{"formula": "Ge1 S3 Se3 Sn2", "case": "2D slab", "xc": "DFT-PBE", "CBM effective mass [m₀]": 0.33}
{"formula": "TiTaNbCo9", "sg": "P4mm", "case": "+2% biaxial strain in the (001) plane", "xc": "PET-OMat-S (machine-learned potential)", "V/N [Å³ per atom]": 12.1}
{"formula": "CuBiSe2", "sg": "Pmmn", "experiment": "CuBiSe2 (phase not stated): formation enthalpy = -105.9 kJ/mol (298 K, EMF)", "xc": "PBE+D3(BJ)", "E_form [eV per atom]": -0.19}
{"formula": "F3 Sc1", "sg": "No. 164", "xc": "DFT-PBEsol", "remark": "doubtful", "calculated smallest direct gap [eV]": 5.728}
{"formula": "wurtzite InN", "case": "-2.25% biaxial strain parallel to (0001), zero out-of-plane strain", "xc": "DFT-PBEsol", "mean nearest-neighbor separation [Å]": 2.119, "shortest center-to-vertex distance in the N coordination polyhedron [Å]": 2.119, "longest center-to-vertex distance in the N coordination polyhedron [Å]": 2.130}
{"formula": "MgSnO2", "sg": "P42mc", "xc": "DFT-r2SCAN", "calculated energy gap [eV]": 1.26}
{"formula": "3R-MoSSe", "sg": "R3m", "xc": "PBE+D3(BJ)", "density [g cm⁻³]": 6.271, "mean nearest-neighbor separation [Å]": 2.443, "a-axis length [Å]": 3.215, "unit-cell edge length c [Å]": 18.37, "mean distance d_avg of the 6 nearest atoms from the Mo site [Å]": 2.464}
{"formula": "ordered AlSb0.75P0.25", "sg": "No. 215", "case": "-3% biaxial strain parallel to (001), zero out-of-plane strain", "xc": "HSE06@PBE", "calculated smallest direct gap [eV]": 1.304}
{"formula": "In1 Sb1 Se2 Te1", "sg": "No. 160", "case": "+2% biaxial strain parallel to (0001), zero out-of-plane strain", "xc": "MACE-MPA-0+D3(BJ) (machine-learned potential)", "lowest optical phonon frequency at Γ (imaginary shown as negative) [cm^-1]": 32.69}
{"formula": "WMoGe2Si2", "sg": "Cm", "xc": "DFT-PBEsol", "mean density of states in a window of roughly ±0.2 eV centred on EF [states/eV per atom]": 0.143}
{"formula": "Al9 Cd1 Mn1 Mo1", "sg": "No. 187", "xc": "PBE+rVV10L", "magnetic moment per atom [μ_B/atom]": 0.09}
{"formula": "Fe1 Mn1 Ni1 O4", "sg": "No. 74", "xc": "DFT (LDA)", "magnetic moment per atom [μ_B/atom]": 0.14}